First-principles data

formula, symmetry, functional, bulk modulus K [GPa]
MnNi5In4, P4/mmm, PET-OMat-S (machine-learned potential), 117
Fe4MoTa, P-3m1, EAM (force field), 216
Zn3IrTa4, Pmmm, PBEsol, 199
PtTa8, I4/mmm, PET-MAD-S 1.6 (machine-learned potential), 154
NbLaB4, P6/mmm, PBEsol, 206
Cu2Sc3Si4, C2/m, SevenNet-l3i5 (machine-learned potential), 111
ordered Ca3Sn0.5Si0.5O, P4/mmm, SG4, 62
Al4NiCoRu2, I-4m2, SevenNet-0 (machine-learned potential), 174